- WS2, doped with 10^20.6 cm⁻³ Ta, grown at 525 °C with anion share 0.6 and 10^0 bar of hydrogen: VASP (PBEsol with hybrid band edges) (remark: hydrogen from H2 or its compound with the anion, whichever gives it the lower chemical potential) log₁₀ of the free-hole density n$_h$ in cm⁻³ 20.54, acceptor depth 0.203 eV, log₁₀ of the concentration of compensating charges in cm⁻³ 15.46, dopant supersaturation 0.284 eV
- trigonal Pb$_3$Tl$_2$Cl$_{12}$ in P$\bar{3}$: HSE06 theoretical minimum direct band gap 2.89 eV
- trigonal Cu$_{13}$Sc$_2$Ba$_2$ in P3m1: r²SCAN ρ 5.86 g/cm3, ΔE vs. competing phases 47 meV/atom, cohesion energy 3.77 eV/atom, DOS at E$_F$ 0.78 per eV per atom
- Nb-doped MoSe$_2$ (10^20.6 cm⁻³) grown at 1100 °C with an anion share of 0.75: VASP (PBEsol) log₁₀ of the free-hole density n$_h$ in cm⁻³ 20.60, acceptor depth 0.0840 eV, solid solubility as log10(atoms/cm³) 21.17, dopant supersaturation -0.406 eV
- ZrCu2Zn in Fm-3m: r2SCAN+rVV10 ΔH$_f$ -0.25 eV/atom
- tetragonal LiCsH$_2$ in P4/mmm: HSE06 theoretical minimum direct band gap 1.48 eV
- SrHf(BO3)2 in R-3: r²SCAN ε$_∞$ (r2SCAN) 3.15
- AlSb–GaSb alloy (30% GaSb) doped with Be to 10^20.35 cm⁻³, grown at 700 °C, anion share 1 and a hydrogen partial pressure of 10^−3 bar, with a post-growth anneal at 350 °C: VASP (PBEsol with hybrid band edges) log₁₀ of the free-hole density n$_h$ in cm⁻³ 20.28, acceptor depth 0.0242 eV, log₁₀ of the concentration of compensating charges in cm⁻³ 19.39, dopant supersaturation 0.379 eV
- Li2OsO5 in C2: r2SCAN+rVV10 ρ 5.18 g/cm3, ΔE vs. competing phases 66 meV/atom, cohesion energy 4.71 eV/atom
- (1 0 0) orthorhombic BaSi$_2$P$_2$ON$_6$ surface in Pmn2$_1$, same facet, different termination: r²SCAN surface energy 1.59 J/m²
- tetragonal MgNa$_3$H$_5$ in P4/mbm: DD-r2SCANH theoretical electronic band gap 5.91 eV
- H3C–Si(NH)–O–Si–H dimers: VASP (PBE, half hole) N 1s XPS peak shift -1.24 eV, Si 2p core-level shift of the left atom 1.39 eV, Si 2p CLS (right atom) 1.24 eV
- Ca2AsI in R-3m: r2SCAN+rVV10 ρ 3.85 g/cm3, ΔE vs. competing phases -42 meV/atom, cohesion energy 3.89 eV/atom
- cubic copper(I) selenide: r²SCAN net magnetic moment μ 0.00 μB per atom
- 4H-SiC with aluminum and germanium doping concentrations of 10^18 and 10^19 cm^-3, respectively, grown at 1500 °C and anion share 1: our DFT code (r2SCAN) log₁₀ of the free-hole density n$_h$ in cm⁻³ 17.45, acceptor depth 0.160 eV, dopant supersaturation -0.494 eV
- tetragonal Ir$_2$CaSi$_2$ in I4/mmm: r²SCAN mean atomic volume 16.7 A^3/atom
- monoclinic InPbCl$_7$ in C2/m: r2SCAN+rVV10 ρ 3.83 g/cm3, ΔE vs. competing phases 65 meV/atom, cohesion energy 2.78 eV/atom
- trigonal La$_2$PI$_2$ in P$\bar{3}$m1: vdW-DF3-opt2 net magnetic moment μ 0.00 μB per atom
- tetragonal Tl$_5$Se$_2$Br in I4/mcm: HSE06 theoretical electronic band gap 0.52 eV
- Ge, doped with 10^19.8 cm⁻³ Ga and 10^18.4 cm⁻³ Sb, grown at 850 °C: VASP (PBEsol) log₁₀ of the free-hole density n$_h$ in cm⁻³ 19.78, log₁₀ of the concentration of compensating charges in cm⁻³ 18.33
- monoclinic BaTa$_2$O$_{11}$As$_2$ in Cm: r²SCAN net magnetic moment μ 0.00 μB per atom
- H$_3$C–Si(μ-CH$_2$)Si–OH dimer: r2SCAN ΔSCF with a full core hole O 1s XPS peak shift 0.10 eV, Si 2p core-level shift of the left atom 0.70 eV
- tetragonal Be$_3$Pt$_3$Ni$_2$ in P4/mmm: PBE net magnetic moment μ 0.00 μB per atom
- monoclinic lithium monophosphide (LiP) in P2$_1$/c: HSE06 theoretical minimum direct band gap 1.80 eV